Calculated properties

VNi4Zn3 (P4/mmm, #123); DFT (r2SCAN); E_form -0.23 eV per atom
Ru4Ir3 (P6_3/m, #176); DFT (r2SCAN); crystallographic density Dx 16.87 g cm⁻³; energy relative to the most stable decomposition products 15 meV/atom; cohesive energy of the solid 6.67 eV per atom; N(EF) 0.76 per eV per atom
CaPrCrO4 (Cmc2_1, #36); r2SCAN+U; E_form -3.14 eV per atom
Fe5Co6Al (Immm); DFT (r2SCAN); crystallographic density Dx 7.97 g cm⁻³; energy relative to the most stable decomposition products 1 meV/atom; cohesive energy of the solid 4.89 eV per atom; N(EF) 0.19 per eV per atom